First-principles data

Fluorine at an interstitial site complexed with substitutional carbon on the oxygen site in monoclinic HfO2 in P21/c, No. 14 (charge 0, spin 1/2, on the O site with 3 Hf at a mean 2.08 Å, about C1 symmetry) was studied in PBEsol on HSE06 geometries (remark: a lower, rearranged state exists), where its sum of C atomic spin populations equals 0.62 electrons, its sum of F atomic spin populations equals 0.03 electrons, its sum of Hf atomic spin populations equals 0.10 electrons and its sum of O atomic spin populations equals 0.25 electrons.
Substitutional phosphorus on the silicon site complexed with substitutional carbon on the silicon site in β-Si3N4 (charge 0, spin 1/2, about C1 symmetry) was studied in DD-PBE0 on HSE06 geometries, where its sum of C atomic spin populations equals 0.65 electrons, its sum of N atomic spin populations equals 0.20 electrons, its sum of P atomic spin populations equals 0.01 electrons and its sum of Si atomic spin populations equals 0.14 electrons.
Within r2SCAN on HSE06 geometries, hydrogen at an interstitial site complexed with substitutional carbon on the oxygen site in HfZrO4 in Pc, No. 7 (polar orthorhombic phase, Hf and Zr in alternate (001) planes, charge 0, spin 1/2, on the O site with 2 Hf and 1 Zr at a mean 2.11 Å, about C1 symmetry) (remark: this charge is never the stable one) is found to have a sum of C atomic spin populations of 0.65 electrons, a sum of H atomic spin populations of 0.06 electrons, a sum of Hf atomic spin populations of 0.06 electrons, a sum of O atomic spin populations of 0.18 electrons and a sum of Zr atomic spin populations of 0.05 electrons.
Within PBEsol on HSE06 geometries, copper at a substitutional site in cubic diamond (C) (charge 0, spin 3/2, about Td symmetry) is found to have a sum of C atomic spin populations of 2.30 electrons and a sum of Cu atomic spin populations of 0.70 electrons.
Fluorine at an interstitial site complexed with substitutional oxygen on the carbon site in 4H-SiC (4H polytype, charge 0, spin 1/2, on the quasi-cubic site of C, about Cs symmetry) was studied in DD-PBE0 on HSE06 geometries, where its sum of C atomic spin populations equals 0.24 electrons, its sum of F atomic spin populations equals 0.02 electrons, its sum of O atomic spin populations equals 0.01 electrons and its sum of Si atomic spin populations equals 0.72 electrons.
Within PBEsol on HSE06 geometries, oxygen at an interstitial site complexed with carbon at an interstitial site in Si (charge +1, spin 1/2, about Cs symmetry) (remark: sensitive to the k-mesh) is found to have a sum of C atomic spin populations of 0.21 electrons, a sum of O atomic spin populations of 0.00 electrons and a sum of Si atomic spin populations of 0.78 electrons.
Within PBEsol on HSE06 geometries, hydrogen at an interstitial site complexed with substitutional carbon on the nitrogen site in Si2N2O in Cmc21, No. 36 (charge -1, spin 1/2, about C1 symmetry) (remark: this charge is never the stable one) is found to have a sum of C atomic spin populations of 0.32 electrons, a sum of H atomic spin populations of 0.35 electrons, a sum of N atomic spin populations of 0.10 electrons, a sum of O atomic spin populations of 0.09 electrons and a sum of Si atomic spin populations of 0.14 electrons.
Hydrogen at an interstitial site complexed with substitutional carbon on the oxygen site in alpha-quartz SiO2 in P3221, No. 154 (charge 0, spin 1/2, about C1 symmetry) was studied in r2SCAN on HSE06 geometries, where its sum of C atomic spin populations equals 0.78 electrons, its sum of H atomic spin populations equals 0.06 electrons, its sum of O atomic spin populations equals 0.12 electrons and its sum of Si atomic spin populations equals 0.03 electrons.